Calculated properties

Q: What does r2SCAN-L give for W substituting for Cr in MoCr2 [Fd-3m] (1 in 16)?
A: The D(E) averaged from about 0.4 eV below to about 0.4 eV above EF is 1.291 states/eV per atom.

Q: What does GAM give for Al-site Si (Si_Al) in Zr2V3Al intermetallic [R-3m] (1/4 substitution)?
A: The D(E) averaged from about 0.4 eV below to about 0.4 eV above EF is 1.587 states/eV per atom.

Task: estimate the rev-vdW-DF2 result for PtCoGeSi [Pmc2_1].
Answer: D(E) averaged from about 0.4 eV below to about 0.4 eV above EF 0.285 states/eV per atom

Task: estimate the hybrid DFT (HSE06) result for a neutral Zn vacancy defect (Vac_Zn) (site 2 of 4) in IrCuZn6 intermetallic [Pmm2] (supercell of 32 atoms).
Answer: D(E) averaged from about 0.4 eV below to about 0.4 eV above EF 0.242 states/eV per atom

Task: estimate the BEEF-vdW result for Pd3Sr2AsP2 [Immm].
Answer: D(E) averaged from about 0.4 eV below to about 0.4 eV above EF 0.389 states/eV per atom

Task: estimate the rVV10 result for Al-site Ge (Ge_Al) in InAlTe3 (indium aluminum telluride) [R3m] (1/7 substitution).
Answer: D(E) averaged from about 0.4 eV below to about 0.4 eV above EF 0.327 states/eV per atom

Task: estimate the DFT (r2SCAN) result for Sn-site Ga (Ga_Sn) (next to 4 Si) in SiSn [Cm] (Ga doping level: 12.5%).
Answer: D(E) averaged from about 0.4 eV below to about 0.4 eV above EF 0.148 states/eV per atom

Q: What does DFT (r2SCAN) give for In7Sn3 intermetallic [P6_3mc] (remark: doubtful: it relaxed to a cell whose proportions differ from the given one's by over 8%)?
A: The D(E) averaged from about 0.4 eV below to about 0.4 eV above EF is 0.467 states/eV per atom.

Task: estimate the DFT (PBEsol) result for Os substituting for Ru in MgRuIn2 [Cmcm] (1 in 6).
Answer: D(E) averaged from about 0.4 eV below to about 0.4 eV above EF 0.451 states/eV per atom

Q: What does HSE12 give for a neutral Pt vacancy defect (Vac_Pt) (site 4 of 7) in Ru5Pt7 intermetallic [Cm] (supercell of 36 atoms)?
A: The D(E) averaged from about 0.4 eV below to about 0.4 eV above EF is 0.639 states/eV per atom.

Q: What does DFT (PBEsol) give for Ni3PtPd3Al intermetallic [C2/c] (remark: doubtful)?
A: The D(E) averaged from about 0.4 eV below to about 0.4 eV above EF is 1.130 states/eV per atom.

Task: estimate the DFT (r2SCAN) result for Ti-site Zr (Zr_Ti) in Ti2NbSi2 (titanium niobium silicide) [P4/mbm] (1/12 substitution).
Answer: D(E) averaged from about 0.4 eV below to about 0.4 eV above EF 0.482 states/eV per atom

Q: What does DFT (r2SCAN) give for a neutral H interstitial defect (H_i) in ScAgGa intermetallic [P-6m2] (supercell of 36 atoms)?
A: The D(E) averaged from about 0.4 eV below to about 0.4 eV above EF is 0.533 states/eV per atom.

Q: What does DFT (r2SCAN) give for Ti2PBi [P63/mmc]?
A: The D(E) averaged from about 0.4 eV below to about 0.4 eV above EF is 0.506 states/eV per atom.

Q: What does PBEsol+D3(BJ) give for a neutral In vacancy defect (Vac_In) (site 2 of 3) in In5Sn2Bi4 intermetallic [P2/m] (supercell of 33 atoms) (remark: doubtful)?
A: The D(E) averaged from about 0.4 eV below to about 0.4 eV above EF is 0.489 states/eV per atom.

Task: estimate the HISS result for neutral antisite Sc on the Sb sublattice (Sc_Sb) (site 1 of 3) in Sc4Sb3Se [Pmm2] (supercell of 32 atoms).
Answer: D(E) averaged from about 0.4 eV below to about 0.4 eV above EF 0.427 states/eV per atom